DFT results

| Compound | Case | Theory | Remark | Energy difference between the two domains (absolute value) [eV] |
|---|---|---|---|---|
| La in place of Hf paired with a vacancy of O at the 180° domain wall on (010) in polar orthorhombic (Pca21) HfO2 | with the tetragonal pattern reversed and the polar layers in register, which is locally Pbca, charge +1, defect at (0, 0, 0) and (-0.25, -0.25, -0.25) of the non-polar parent's cell, 3-fold O site, one defect per 53 Å² of wall | PBEsol on r2SCAN+rVV10 geometries | not checked against measurements; the defect changes its form as the wall passes; uncorrected for its images' field, which can attract the wall | 1.148 |